Simulation summary

MoPd2 (I4/mmm) was studied in r2SCAN, where its lattice constant a equals 2.742 Å and its lattice constant c equals 11.91 Å.
Within PBEsol, a neutral V vacancy (site 1 of 5) in V14MoIr (P4/mmm) (32-atom cell, from the pure elements) is found to have a defect formation energy of 3.2 eV.